Calculated properties

* reaction Nb(N(CH3)2)2* + H* → Nb(N(CH3)2)* + HN(CH3)2* on Si-terminated NbSi2(10-12): rev-vdW-DF2 breaking Nb-N bond distance at the TS 3.66 angstrom, length of the forming N-H bond in the transition state 1.57 angstrom, magnitude of the imaginary frequency at the transition state in the rigid-slab approximation 893 cm⁻¹, net atomic Bader charges summed over the adsorbate in the transition state -0.13 e, ZPVE correction to the forward barrier height -0.12 eV